compound	symmetry	functional	formation energy [eV/atom]
CuAgAl<sub>2</sub>S<sub>2</sub>Te<sub>2</sub>	P1	GAM	-0.2